Computed values

When an O atom (of a hydroxyl; neighbours In at 2.18 Å (which has 6 O), In at 2.23 Å (6 O); H at 0.992 Å; 0.99 Å from the defect) at interstitial H (charge -1; as a hydroxyl; nearest metals Zn at 2.6 Å, In at 2.6 Å, In at 2.7 Å, Ga at 3.0 Å and In at 3.4 Å) in amorphous InGaZnO$_4$ quenched at 270 K/ps is calculated with HSE06 on r2SCAN geometries (remark: such values missed their lab check; a learned potential made the glass; metals trap two of the electrons, and in HSE06 such forms are almost never as stable as charge +1), the ¹⁷O C_Q is 6.89 MHz and the electric-field-gradient (EFG) asymmetry η is 0.35.